Computed values

We ran GGA-PBEsol on CsFH2Mg [P4/mmm] and found that its static relative permittivity is 10.8.
When Cs2POF5 [I4mm] is calculated with r²SCAN, the static relative permittivity is 5.1.
We ran GGA-PBEsol on O12WY6 [R-3] (+1.5% biaxial strain parallel to (11-20)) and found that its static relative permittivity is 24.4.
We ran GGA-PBEsol on t-lanthanum vanadate and found that its static relative permittivity is 12.5.
When CGaOY [P6_3mc] is calculated with GGA-PBEsol, the static relative permittivity is 19.7.
When Al4GaN3P2 [C2] is calculated with r²SCAN, the static relative permittivity is 10.6.
We ran r²SCAN on AgCsF6Pb [P312] and found that its static relative permittivity is 6.3.
We ran GGA-PBEsol on BaNbO6Ta [Cm] (under uniaxial strain of -0.75% in the [001] direction) and found that its static relative permittivity is 15.7.
We ran r²SCAN on lithium niobite (LiNbO2) and found that its static relative permittivity is 14.8.
When BaMgMoO6Sr [F-43m] (under 10 GPa) is calculated with r²SCAN, the static relative permittivity is 20.8.
We ran r²SCAN on BaO6SnW [P312] and found that its static relative permittivity is 15.4.
When BeMgCd2Te4 [P-42m] is calculated with r²SCAN, the static relative permittivity is 9.5.
We ran SOGGA on F6Tl2Zr [P-3m1] (under 7.5 GPa) and found that its static relative permittivity is 16.4.
When Cd2MgO5Zn2 [Imm2] is calculated with r²SCAN (remark: doubtful), the static relative permittivity is 9.6.
We ran r2SCAN+D3(BJ) on Ge2O8TaY [I-4m2] and found that its static relative permittivity is 14.1.
We ran GGA-PBEsol on Ca2IN [P6_3/mmc] and found that its static relative permittivity is 14.8.
When AgInS5Zn3 [P1] (under 2 GPa) is calculated with GGA-PBEsol (remark: doubtful), the static relative permittivity is 9.4.
When GaInLi2Se4 [I-4] (under uniaxial strain of +1% in the [001] direction) is calculated with r²SCAN, the static relative permittivity is 8.2.
When S2Sc [C2/m] (in the LuS2 lattice) is calculated with r²SCAN, the static relative permittivity is 15.8.
We ran GGA-PBEsol on As3Ca2N8P [P1] and found that its static relative permittivity is 11.7.
We ran GGA-PBEsol on Cs3RbLi2P2 [Pm] (+3% uniaxial strain along [100], other dimensions held) (remark: doubtful) and found that its static relative permittivity is 15.8.
When AgI6K2Y [R3] is calculated with GGA-PBEsol, the static relative permittivity is 10.8.
We ran GGA-PBEsol on CsO8ScW2 [P-3m1] and found that its static relative permittivity is 7.4.
We ran r2SCAN+D3(BJ)-ATM on CaCdZnS3 [Cm] and found that its static relative permittivity is 7.9.